Calculated properties

compound	space group	system	theory	remark	result
Mg4TeSeCl4	C2/m	-	LDA	-	mixing energy relative to Mg2TeCl2 and Mg2SeCl2 in the P-3m1 structure 14.04 meV per atom
rhombohedral Sr2SbBr	#166	(11-20) surface plane, 11.9 Å film	PBEsol	-	E_vac − E_VBM 3.7 eV
A15 Mo3Pt	#223	arsenic substituting for platinum (As_Pt), 12.5% As	MS-B86bl	-	mean density of states in a window of roughly ±0.4 eV centred on E_F 0.895 states/eV per atom
Ta3B2	P4/mbm	In substituting for Ta (12-fold site), 1 in 18	PET-OMat-S (machine-learned potential)	-	ΔE_sub 2.1 eV
tetragonal Ta3Mo5	#139	(100) surface plane, 11.2 Å film	PBEsol	doubtful	mean density of states in a window of roughly ±0.2 eV centred on E_F 0.729 states/eV per atom
rhombohedral IrRh2CoAl4	#166	(10-10) surface plane, 6.0 Å film	HSE06	doubtful: it includes the strain energy of another functional's geometry	surface formation energy 2.2 J/m^2
hexagonal YCo4Al	#187	nickel substituting for cobalt (Ni_Co) (6-fold site), 1 in 24	r2SCAN	-	ΔE_sub 0.0 eV
chalcopyrite AgGaTe2	-	gold substituting for silver (Au_Ag), 1 in 8	MACE-MPA-0 (machine-learned potential)	-	ΔE_sub 0.2 eV